Computed values

| Formula | Symmetry | System | observed | Functional | Result |
|---|---|---|---|---|---|
| orthorhombic strontium cadmium arsenide Sr$_{2}$CdAs$_{2}$ | Cmc2$_{1}$, orthorhombic | - | - | r2SCAN+rVV10 | mass density 5.10 g cm⁻³; E$_{compound}$ − E$_{competing}$ phases -72 meV/atom; cohesive energy 3.42 eV/atom |
| Nb | Pm-3m | no spin | Nb (Im-3m): density 8.6 g/cm³ (wire); Nb (bcc, Im-3m): cohesive energy 725.9 kJ/mol (sublimation enthalpy at 298 K) | r2SCAN | mass density 8.47 g cm⁻³; cohesive energy 6.38 eV/atom; density of states at the Fermi level 1.454 per eV per atom |
| tetragonal barium copper aluminum oxide Ba$_{7}$Cu$_{16}$AlO$_{16}$ | I$\bar{4}$2m, tetragonal | - | - | PBEsol | mass density 6.18 g cm⁻³; E$_{compound}$ − E$_{competing}$ phases 109 meV/atom; density of states at the Fermi level 0.22 per eV per atom |
| monoclinic gold ruthenium telluride AuRuTe$_{4}$ | P2/m, monoclinic | - | - | r2SCAN | mass density 8.24 g cm⁻³; E$_{compound}$ − E$_{competing}$ phases 56 meV/atom; cohesive energy 3.32 eV/atom; density of states at the Fermi level 0.40 per eV per atom |